Calculated properties

N₂H₄* dissociation to 2 NH₂* on Mo(110) pre-covered with 8.0 O atoms/nm², 1.12 nm² of surface per periodic cell; rev-vdW-DF2 (remark: this method missed its lab check on clean surfaces' barriers); activation barrier from the adsorbed reactant 0.56 eV; reverse activation barrier from the separately adsorbed products 2.77 eV; energy of the transition state less that on the clean surface, both relative to the gas 0.26 eV
the reaction Rh(acac)(cod)* → Rh(CH3C(O)CHC(CH2)O)(cod)* + H* on Rh(111) precovered with 2.5 CH3 per nm², 1.57 nm² cell, acac: acetylacetonate, cod: 1,5-cyclooctadiene; rev-vdW-DF2 (remark: this method missed its lab check on clean surfaces' barriers; the layer rearranges into a higher form than its reference, and a lower one may exist; the search may have missed a lower arrangement of the layer); activation barrier from the adsorbed reactant 0.49 eV
reaction Ru(Me-amd)(CO)2* → Ru(CO)2* + Me-amd* on Ru(10-15), Me-amd: N,N'-dimethylacetamidinate; optB88-vdW//rev-vdW-DF2 (remark: the same calculation in rev-vdW-DF2 missed its lab check); activation barrier from the adsorbed reactant 0.16 eV
decomposition SiF₂* → SiF* + F* over MnP-structured RhSi (011), Si termination, axes b < a < c; r²SCAN+rVV10//rev-vdW-DF2 (remark: the same calculation in rev-vdW-DF2 missed its lab check); activation barrier from the adsorbed reactant 0.58 eV; energy of the transition state relative to the gas-phase reactant -2.36 eV
SiIN(CH₃)₂(a) → SiN(CH₃)₂(a) + I(a) on the Si-terminated (112) face of the tetragonal polymorph of MoSi₂; rev-vdW-DF2 (remark: this method missed its lab check); activation barrier from the adsorbed reactant 0.13 eV
Ni(PF₃)₄* dissociation to Ni(PF₃)₃* and PF₃* on Al–Ni-terminated NiAl(110) with an adlayer of 12.2 Al atoms nm⁻², 1.64 nm² of surface per periodic cell; r²SCAN+rVV10//rev-vdW-DF2 (remark: the same calculation in rev-vdW-DF2 missed its lab check on clean surfaces' barriers); activation barrier from the adsorbed reactant 1.21 eV; energy of the transition state relative to the gas-phase reactant 0.70 eV; energy of the transition state less that on the clean surface, both relative to the gas -0.31 eV
surface reaction HCOOH_ads → CHOH_ads + O_ads on single-crystal Ir(111); rev-vdW-DF2 (remark: this method missed its lab check); activation barrier from the adsorbed reactant 0.90 eV; energy of the transition state relative to the gas-phase reactant 0.16 eV